First-principles data

GGA-PBEsol gives oxygen interstitial at the asymmetric Σ33 grain boundary (-2 -13 5)/(-3 -3 2) in body-centered cubic molybdenum, 33.6° misorientation (rank 57 among 90 sites, lowest MLIP energy first, solute density 0.72 nm⁻²) (remark: not checked against measurements) an energy of segregation from the most favorable bulk Mo site (negative for exothermic segregation) of -0.86 eV.